| crystal | space group | system | theory | result | observed |
|---|---|---|---|---|---|
| Zr₂Hf₂CN₃ | R-3m | - | r2SCAN | density 10.21 g/cm³; energy above competing phases 16 meV/atom; cohesive energy 7.51 eV/atom; states at Fermi level 0.27 per eV per atom | - |
| Al₂CS | I-42d | (112) slab | r2SCAN | surface energy 1.6 J/m2 | - |
| ZnBaSiS₄ | Ama2 | - | r²SCAN+rVV10 | density 3.46 g/cm³; energy above competing phases 10 meV/atom; cohesive energy 4.40 eV/atom | - |
| Zn₂Cu₂Ca₃P₄ | P-3m1 | - | r2SCAN | formation energy -0.9 eV/atom | - |
| Ti7Si4N13 | R-3m | - | r2SCAN | contrast of the reflectance between polarisations at 555 nm 1 points | - |
| SnGa₂ZnAs₄ | I-4 | start: r²SCAN, carriers: electrons | G₀W₀@r²SCAN, with spin-orbit coupling where it matters, at 300 K | density-of-states mass of the electrons by G0W0 0.05 mₑ | - |
| pyrite-type CdS₂ | - | temperature: 300 | Boltzmann equation in PET-MAD, on a structure that the potential relaxed and DFT didn't | share of the lattice thermal conductivity that is tunnelling between modes at 300 K by the Boltzmann equation in a learned potential 5.76 %; share of the heat-carrying phonons' scattering that is by four-phonon collisions at 300 K by the Boltzmann equation in a learned potential 8.2 %; free path beyond which half of the heat is carried at 300 K by the Boltzmann equation in a learned potential 57.0 nm; lattice thermal conductivity along a at 300 K by the Boltzmann equation in a learned potential 2.97 W/(m K); lattice thermal conductivity along b at 300 K by the Boltzmann equation in a learned potential 2.97 W/(m K); lattice thermal conductivity along c at 300 K by the Boltzmann equation in a learned potential 2.97 W/(m K) | - |
| calcium oxide | Cmcm | - | HSE06 | computed band gap 5.0 eV | CaO (rocksalt, Fm-3m): band gap = 6.9 eV |
| V₄CdO₁₁ | C2/m | (100) slab | r2SCAN | ionization energy 8.8 eV | - |
| NbTa₂CaON₅ | P3₁ | - | HSE06 | volume 12 Å³/atom | - |
| InMgAsSe | P3m1 | donors: 5, acceptors: 5, bias: 0.3 | Kwant, on bands from HSE06 with spin-orbit coupling | tunnelling current at a reverse bias of 0.3 V 5.5 log₁₀ of A/cm²; tunnelling resistance at zero bias -5.5 log₁₀ of Ω cm²; peak forward tunnelling current 4.1 log₁₀ of A/cm² | - |
| TaDyPbRaO₆ | P2₁/c | - | r2SCAN | density 9.42 g/cm³ | - |